{"compound": "CH3F adsorbate on the clean (110) surface of tungsten", "system": "molecularly adsorbed at 0.88 per nm²", "method": "r2SCAN+rVV10", "shortest F_ads–W_surf bond distance [angstrom]": 2.35, "largest Δd(C-F) on adsorption [angstrom]": 0.041, "largest Δd(C-H) on adsorption [angstrom]": -0.003}